First-principles data

r2SCAN+rVV10 predicts that the Ni(110)/w-AlN(0001)/Ni(110) capacitor in short circuit (8 cation planes thick, fcc Ni strained to fit the film, abrupt single-domain model, planes counted from the interface that the polarization points away from) (remark: not checked against measurements) has a mean cation Bader charge q_Bader in cation plane 7 of 2.40 e and a mean cation Bader charge q_Bader in cation plane 8 of 2.28 e.

r2SCAN+rVV10 predicts that a shorted capacitor of polar (Pca21) Hf0.5Zr0.5O2 (001) between Mo(110) electrodes (8 cation planes thick, ordered alloy, bcc Mo strained to fit the film, abrupt single-domain model, polarization counted from cubic fluorite, with Ta in place of all the outermost cations and 1/2 O added for each outermost cation at its top interface, polarized away from the top interface, planes counted from the interface that the polarization points away from) (remark: not checked against measurements) has a mean cation Bader charge q_Bader in cation plane 7 of 2.66 e and a mean cation Bader charge q_Bader in cation plane 8 of 2.27 e.

r2SCAN+rVV10 gives an MFM capacitor at V = 0 (film: Pca21 Hf0.5Zr0.5O2 (001), both electrodes: RuO2 (100) with O termination) (8 cation planes thick, ordered alloy, rutile RuO2 strained to fit the film, abrupt single-domain model, polarization counted from cubic fluorite, polarized from bottom to top, with one O moved from the film's outermost layer into the electrode at the bottom interface, one per 79 Å², neutral cell, planes counted from the interface that the polarization points away from) (remark: not checked against measurements; the film became distorted at an interface) a mean cation Bader charge q_Bader in cation plane 7 of 2.66 e and a mean cation Bader charge q_Bader in cation plane 8 of 2.62 e.

r2SCAN+rVV10 gives a metal-ferroelectric-metal stack of (001)-oriented P4mm PbTiO3 and Pt(001) electrodes at zero bias (17 cation planes thick, ending in PbO, fcc Pt strained to fit the film, abrupt single-domain model, with Ca in place of all the outermost cations at its top interface, polarized away from the top interface, planes counted from the interface that the polarization points away from) (remark: not checked against measurements) a mean cation Bader charge q_Bader in cation plane 7 of 1.43 e, a mean cation Bader charge q_Bader in cation plane 8 of 2.29 e, a mean cation Bader charge q_Bader in cation plane 9 of 1.43 e, a mean cation Bader charge q_Bader in cation plane 10 of 2.29 e, a mean cation Bader charge q_Bader in cation plane 11 of 1.43 e and a mean cation Bader charge q_Bader in cation plane 12 of 2.30 e.

r2SCAN+rVV10 gives the Rh(110)/w-Al0.67Sc0.33N(0001)/Rh(110) capacitor in short circuit (8 cation planes thick, ordered alloy with zigzag chains of the rarer cation, fcc Rh strained to fit the film, abrupt single-domain model, planes counted from the interface that the polarization points away from) (remark: not checked against measurements; the electrode is strained by up to 5.0%) a mean cation Bader charge q_Bader in cation plane 7 of 2.23 e and a mean cation Bader charge q_Bader in cation plane 8 of 2.14 e.

r2SCAN+rVV10 gives a shorted capacitor of wurtzite AlN (0001) between NiO2-ended LaNiO3(001) electrodes (8 cation planes thick, cubic perovskite LaNiO3 strained to fit the film, single domain, planes counted from the interface that the polarization points away from) (remark: not checked against measurements; an electrode reconstructed; an interface reacted) a mean cation Bader charge q_Bader in cation plane 7 of 2.40 e and a mean cation Bader charge q_Bader in cation plane 8 of 2.41 e.

r2SCAN+rVV10 predicts that the Au(111)/w-Al0.67Sc0.33N(0001)/Au(111) capacitor in short circuit (8 cation planes thick, ordered alloy with zigzag chains of the rarer cation, fcc Au strained to fit the film, abrupt single-domain model, planes counted from the interface that the polarization points away from) (remark: not checked against measurements; an electrode reconstructed) has a mean cation Bader charge q_Bader in cation plane 7 of 2.24 e and a mean cation Bader charge q_Bader in cation plane 8 of 2.20 e.

r2SCAN+rVV10 gives a metal-ferroelectric-metal stack of (001)-oriented P4mm PbTiO3 and Rh(001) electrodes at zero bias (17 cation planes thick, ending in TiO2, fcc Rh strained to fit the film, abrupt single-domain model, planes counted from the interface that the polarization points away from) (remark: not checked against measurements) a mean cation Bader charge q_Bader in cation plane 7 of 2.30 e, a mean cation Bader charge q_Bader in cation plane 8 of 1.43 e, a mean cation Bader charge q_Bader in cation plane 9 of 2.30 e, a mean cation Bader charge q_Bader in cation plane 10 of 1.43 e, a mean cation Bader charge q_Bader in cation plane 11 of 2.30 e and a mean cation Bader charge q_Bader in cation plane 12 of 1.43 e.

r2SCAN+rVV10 predicts that tetragonal (P4mm) PbZr0.5Ti0.5O3(001) sandwiched between IrO2-terminated SrIrO3(001) electrodes under short-circuit conditions (17 cation planes thick, ending in PbO, ordered alloy, cubic perovskite SrIrO3 strained to fit the film, abrupt single-domain model, planes counted from the interface that the polarization points away from) (remark: not checked against measurements) has a mean cation Bader charge q_Bader in cation plane 7 of 1.40 e, a mean cation Bader charge q_Bader in cation plane 8 of 2.46 e, a mean cation Bader charge q_Bader in cation plane 9 of 1.40 e, a mean cation Bader charge q_Bader in cation plane 10 of 2.46 e, a mean cation Bader charge q_Bader in cation plane 11 of 1.40 e and a mean cation Bader charge q_Bader in cation plane 12 of 2.46 e.

r2SCAN+rVV10 gives a shorted capacitor of polar (Pca21) Hf0.5Zr0.5O2 (001) between W(110) electrodes (8 cation planes thick, ordered alloy, bcc W strained to fit the film, abrupt single-domain model, polarization counted from cubic fluorite, with 1/2 F added for each outermost cation at its top interface, polarized toward the top interface, planes counted from the interface that the polarization points away from) (remark: not checked against measurements) a mean cation Bader charge q_Bader in cation plane 7 of 2.67 e and a mean cation Bader charge q_Bader in cation plane 8 of 2.39 e.

r2SCAN+rVV10 predicts that a polar Pca2_1 Hf0.5Zr0.5O2(001) slab between two RhAl(110) electrodes held at the same potential (8 cation planes thick, ordered alloy, CsCl-type RhAl strained to fit the film, abrupt single-domain model, polarization counted from cubic fluorite, planes counted from the interface that the polarization points away from) (remark: not checked against measurements) has a mean cation Bader charge q_Bader in cation plane 7 of 2.67 e and a mean cation Bader charge q_Bader in cation plane 8 of 2.41 e.

r2SCAN+rVV10 gives (0001)-oriented wurtzite Al0.67Sc0.33N between short-circuited aluminum-terminated IrAl(001) electrodes (8 cation planes thick, ordered alloy with zigzag chains of the rarer cation, CsCl-type IrAl strained to fit the film, abrupt single-domain model, planes counted from the interface that the polarization points away from) (remark: not checked against measurements; the electrode is strained by up to 5.7%) a mean cation Bader charge q_Bader in cation plane 7 of 2.22 e and a mean cation Bader charge q_Bader in cation plane 8 of 2.02 e.

r2SCAN+rVV10 predicts that (0001)-oriented wurtzite Al0.67Sc0.33N between short-circuited vanadium-terminated VN(111) electrodes (8 cation planes thick, ordered alloy with zigzag chains of the rarer cation, rock-salt VN strained to fit the film, abrupt single-domain model, planes counted from the interface that the polarization points away from) (remark: not checked against measurements; an electrode reconstructed) has a mean cation Bader charge q_Bader in cation plane 7 of 2.23 e and a mean cation Bader charge q_Bader in cation plane 8 of 1.81 e.

r2SCAN+rVV10 predicts that a short-circuited capacitor of tetragonal P4mm BaTiO3(001) with Rh-terminated RhAl(001) electrodes (16 cation planes thick, ending in TiO2 below and BaO above, CsCl-type RhAl strained to fit the film, abrupt single-domain model, polarized toward the top interface, planes counted from the interface that the polarization points away from) (remark: not checked against measurements; the electrode is strained by up to 5.7%) has a mean cation Bader charge q_Bader in cation plane 7 of 2.29 e, a mean cation Bader charge q_Bader in cation plane 8 of 1.56 e, a mean cation Bader charge q_Bader in cation plane 9 of 2.28 e, a mean cation Bader charge q_Bader in cation plane 10 of 1.56 e, a mean cation Bader charge q_Bader in cation plane 11 of 2.28 e and a mean cation Bader charge q_Bader in cation plane 12 of 1.56 e.

r2SCAN+rVV10 predicts that a metal-ferroelectric-metal stack of (001)-oriented P4mm PbTiO3 and V(001) electrodes at zero bias (17 cation planes thick, ending in TiO2, bcc V strained to fit the film, abrupt single-domain model, planes counted from the interface that the polarization points away from) (remark: not checked against measurements; the electrode is strained by up to 7.9%) has a mean cation Bader charge q_Bader in cation plane 7 of 2.28 e, a mean cation Bader charge q_Bader in cation plane 8 of 1.43 e, a mean cation Bader charge q_Bader in cation plane 9 of 2.28 e, a mean cation Bader charge q_Bader in cation plane 10 of 1.43 e, a mean cation Bader charge q_Bader in cation plane 11 of 2.28 e and a mean cation Bader charge q_Bader in cation plane 12 of 1.43 e.

r2SCAN+rVV10 predicts that (0001)-oriented wurtzite Al0.75Y0.25N between short-circuited tantalum-terminated TaN(111) electrodes (8 cation planes thick, ordered alloy with zigzag chains of the rarer cation, rock-salt TaN strained to fit the film, abrupt single-domain model, planes counted from the interface that the polarization points away from) (remark: not checked against measurements; the electrode is strained by up to 7.8%; an electrode reconstructed) has a mean cation Bader charge q_Bader in cation plane 7 of 2.28 e and a mean cation Bader charge q_Bader in cation plane 8 of 1.78 e.

r2SCAN+rVV10 gives a short-circuited capacitor of tetragonal P4mm BaTiO3(001) with Co-terminated CoAl(001) electrodes (16 cation planes thick, ending in TiO2 below and BaO above, CsCl-type CoAl strained to fit the film, abrupt single-domain model, polarized toward the top interface, planes counted from the interface that the polarization points away from) (remark: not checked against measurements) a mean cation Bader charge q_Bader in cation plane 7 of 2.30 e, a mean cation Bader charge q_Bader in cation plane 8 of 1.56 e, a mean cation Bader charge q_Bader in cation plane 9 of 2.30 e, a mean cation Bader charge q_Bader in cation plane 10 of 1.56 e, a mean cation Bader charge q_Bader in cation plane 11 of 2.30 e and a mean cation Bader charge q_Bader in cation plane 12 of 1.56 e.

r2SCAN+rVV10 gives the Mo(111)/w-AlN(0001)/Mo(111) capacitor in short circuit (8 cation planes thick, bcc Mo strained to fit the film, abrupt single-domain model, planes counted from the interface that the polarization points away from) (remark: not checked against measurements; an electrode reconstructed) a mean cation Bader charge q_Bader in cation plane 7 of 2.39 e and a mean cation Bader charge q_Bader in cation plane 8 of 2.07 e.

r2SCAN+rVV10 predicts that WZ Al0.67Sc0.33N(0001) between Zr-terminated ZrB2(0001) plates with no voltage across them (8 cation planes thick, ordered alloy with zigzag chains of the rarer cation, AlB2-type ZrB2 strained to fit the film, abrupt single-domain model, planes counted from the interface that the polarization points away from) (remark: not checked against measurements) has a mean cation Bader charge q_Bader in cation plane 7 of 2.22 e and a mean cation Bader charge q_Bader in cation plane 8 of 1.48 e.

r2SCAN+rVV10 gives a metal-ferroelectric-metal stack of (001)-oriented P4mm BaTiO3 and Pt(001) electrodes at zero bias (17 cation planes thick, ending in BaO, fcc Pt strained to fit the film, abrupt single-domain model, planes counted from the interface that the polarization points away from) (remark: not checked against measurements) a mean cation Bader charge q_Bader in cation plane 7 of 1.56 e, a mean cation Bader charge q_Bader in cation plane 8 of 2.28 e, a mean cation Bader charge q_Bader in cation plane 9 of 1.56 e, a mean cation Bader charge q_Bader in cation plane 10 of 2.28 e, a mean cation Bader charge q_Bader in cation plane 11 of 1.56 e and a mean cation Bader charge q_Bader in cation plane 12 of 2.28 e.

r2SCAN+rVV10 gives a polar Pca2_1 HfO2(001) slab between two CoAl(110) electrodes held at the same potential (8 cation planes thick, CsCl-type CoAl strained to fit the film, abrupt single-domain model, polarization counted from cubic fluorite, planes counted from the interface that the polarization points away from) (remark: not checked against measurements; the electrode is strained by up to 7.3%) a mean cation Bader charge q_Bader in cation plane 7 of 2.66 e and a mean cation Bader charge q_Bader in cation plane 8 of 2.37 e.

r2SCAN+rVV10 gives tetragonal (P4mm) BaTiO3(001) sandwiched between RuO2-terminated SrRuO3(001) electrodes under short-circuit conditions (17 cation planes thick, ending in BaO, cubic perovskite SrRuO3 strained to fit the film, abrupt single-domain model, with Pb in place of all the outermost cations at its top interface, polarized away from the top interface, planes counted from the interface that the polarization points away from) (remark: not checked against measurements) a mean cation Bader charge q_Bader in cation plane 7 of 1.56 e, a mean cation Bader charge q_Bader in cation plane 8 of 2.30 e, a mean cation Bader charge q_Bader in cation plane 9 of 1.56 e, a mean cation Bader charge q_Bader in cation plane 10 of 2.30 e, a mean cation Bader charge q_Bader in cation plane 11 of 1.56 e and a mean cation Bader charge q_Bader in cation plane 12 of 2.30 e.

r2SCAN+rVV10 predicts that a polar Pca2_1 Hf0.5Zr0.5O2(001) slab between two NbN(110) electrodes held at the same potential (8 cation planes thick, ordered alloy, rock-salt NbN strained to fit the film, abrupt single-domain model, polarization counted from cubic fluorite, planes counted from the interface that the polarization points away from) (remark: not checked against measurements) has a mean cation Bader charge q_Bader in cation plane 7 of 2.65 e and a mean cation Bader charge q_Bader in cation plane 8 of 2.48 e.

r2SCAN+rVV10 gives a shorted capacitor of wurtzite Al0.67Sc0.33N (0001) between Ti-ended TiB2(0001) electrodes (8 cation planes thick, ordered alloy with zigzag chains of the rarer cation, AlB2-type TiB2 strained to fit the film, abrupt single-domain model, planes counted from the interface that the polarization points away from) (remark: not checked against measurements; the electrode is strained by up to 6.8%) a mean cation Bader charge q_Bader in cation plane 7 of 2.22 e and a mean cation Bader charge q_Bader in cation plane 8 of 1.68 e.